Computed values

reaction Rh(C2H4)2(acac)* → Rh(CH3C(O)CHC(CH2)O)(C2H4)2* + H* on Rh(111) precovered with 15.9 Zn per nm², 1.57 nm² cell, acac: acetylacetonate by rev-vdW-DF2 (remark: this method missed its lab check on clean surfaces' barriers) → activation barrier relative to the adsorbed reactant 1.51 eV, ETS − E(gas-phase reactant) 0.71 eV
dissociation of adsorbed CH₃CH₂OH into adsorbed CH₃CHOH and H on PF₃-precovered Ir(111) (2.9 PF₃ per nm²), supercell area of 1.03 nm² by rev-vdW-DF2 (remark: this method missed its lab check on clean surfaces' barriers) → activation barrier relative to the adsorbed reactant 0.68 eV, activation energy of the reverse reaction from the separately adsorbed products 0.92 eV, transition-state destabilization relative to the clean surface, both energies referenced to the gas (positive = less stable) -0.04 eV